- PtIr2O6 in Pnma: r²SCAN density 11.42 g/cm³, energy above competing phases 21 meV/atom, cohesive energy 4.93 eV/atom, states at Fermi level 0.31 per eV per atom